DFT (PBEsol) predicts that S substituting for O in cubic ReO3 (space group Pm-3m) (1 in 24) (remark: doubtful) has a ΔE_sub of 3.83 eV.